First-principles data

Fe4CoNi11 [P4/mmm] | r2SCAN | density of states within about 0.4 eV of the Fermi level: 0.575 states/eV per atom | spin polarisation near the Fermi level: -50.81 % | largest spin moment on one atom: 3.216 μB
yttrium scandium nitride YSc₂N₃ [#164], neutral N vacancy (next to 6 Sc), 24-atom host supercell | WC | density of states within about 0.4 eV of the Fermi level: 0.177 states/eV per atom
MnIr8 [I4/mmm], Ni substituting for Ir (next to 10 Ir and 2 Mn), 1 in 24 | r2SCAN | density of states within about 0.4 eV of the Fermi level: 0.872 states/eV per atom | spin polarisation near the Fermi level: 6.28 % | largest spin moment on one atom: 3.422 μB
Ta4V2Si5 [C2/c], Sb substituting for Si (next to 3 Si, 5 Ta and 2 V), 1 in 20 | LDA | density of states within about 0.4 eV of the Fermi level: 0.572 states/eV per atom
Ta₇Mo intermetallic [#10], neutral Mo-on-Ta antisite (site 2 of 4), 32-atom host supercell | rev-vdW-DF2 | density of states within about 0.4 eV of the Fermi level: 1.189 states/eV per atom
Hf3Pd2CuZn3 [P-62m], In substituting for Zn, 11.1% In | r2SCAN | density of states within about 0.4 eV of the Fermi level: 0.530 states/eV per atom
Nb₄MoCN₄ [#156], neutral Mo vacancy, 40-atom host supercell | rev-vdW-DF2 | density of states within about 0.4 eV of the Fermi level: 0.304 states/eV per atom
Nb6PtAg [Pm-3], Cu substituting for Pt, 1 in 4 | PBEsol | density of states within about 0.4 eV of the Fermi level: 1.045 states/eV per atom
hafnium titanium copper telluride Hf₃Ti₃CuTe₂ [#189] | PBEsol | density of states within about 0.4 eV of the Fermi level: 0.760 states/eV per atom | energy of mixing from Hf6CuTe2 and Ti6CuTe2 in the P-62m structure: 57.93 meV/atom
PtAuAl₄ intermetallic [#123], Cd-for-Al substitution, sublattice concentration 1/16 | WC | density of states within about 0.4 eV of the Fermi level: 0.360 states/eV per atom
Mg₇Au intermetallic [#225], neutral interstitial N, 64-atom host supercell | HSE06 (remark: doubtful: the cell's symmetry or starting geometry may have kept it from a lower structure) | density of states within about 0.4 eV of the Fermi level: 0.363 states/eV per atom
ZrTaSe₂Te₂ [#164] | r2SCAN-L | density of states within about 0.4 eV of the Fermi level: 0.394 states/eV per atom
Ba3Nb4O12 [Im-3m], K substituting for Ba, 1 in 6 | HISS | density of states within about 0.4 eV of the Fermi level: 0.139 states/eV per atom
Hf₄RhZn intermetallic [#123] | HSE06 | density of states within about 0.4 eV of the Fermi level: 0.469 states/eV per atom
scandium nickel germanide ScNi₆Ge₄ [#187], Si-for-Ge substitution (9-fold site), sublattice concentration 1/12 | SOGGA11 | density of states within about 0.4 eV of the Fermi level: 0.517 states/eV per atom
L12 VIr₃, Fe-for-vanadium substitution, sublattice concentration 1/8 | PBEsol | density of states within about 0.4 eV of the Fermi level: 0.678 states/eV per atom | spin polarisation near the Fermi level: 4.54 % | net spin moment of the cell: 4.124 μB | largest spin moment on one atom: 2.980 μB
MnZnGa₂ intermetallic [#123], Fe-for-Mn substitution, sublattice concentration 1/8 | HSEsol | density of states within about 0.4 eV of the Fermi level: 0.212 states/eV per atom | spin polarisation near the Fermi level: 2.80 % | net spin moment of the cell: 0.844 μB | largest spin moment on one atom: 4.043 μB
Hf₄Zr₄C₄N [#12] | BEEF-vdW (remark: doubtful: the average over energy may be far from the value at the Fermi level itself, and can even change the other way) | density of states within about 0.4 eV of the Fermi level: 0.374 states/eV per atom
BaSrPt₂In₄ intermetallic [#2] | TASK | density of states within about 0.4 eV of the Fermi level: 0.356 states/eV per atom
paramelaconite (Cu₄O₃), P-for-Cu substitution (4-fold site), sublattice concentration 1/16 | r2SCAN+D3(BJ)-ATM | density of states within about 0.4 eV of the Fermi level: 0.278 states/eV per atom | spin polarisation near the Fermi level: -21.40 % | net spin moment of the cell: 5.821 μB | largest spin moment on one atom: 0.624 μB
Au₅Ag₂Zn₅ intermetallic [#12] | r2SCAN+SOC | density of states within about 0.4 eV of the Fermi level: 0.277 states/eV per atom
niobium indium sulfide Nb₆InS₈ [#143], Se-for-S substitution (site 4 of 4), doped with 12.5% selenium | PBEsol | density of states within about 0.4 eV of the Fermi level: 0.361 states/eV per atom
Sc₄RuAg intermetallic [#123], neutral Ag vacancy, 24-atom host supercell | r2SCAN | density of states within about 0.4 eV of the Fermi level: 1.083 states/eV per atom
calcium manganese nickel arsenide Ca₂MnNi₄As₃ [#115] | SOGGA11 (remark: not the ground state) | density of states within about 0.4 eV of the Fermi level: 0.708 states/eV per atom | spin polarisation near the Fermi level: 4.01 % | largest spin moment on one atom: 3.350 μB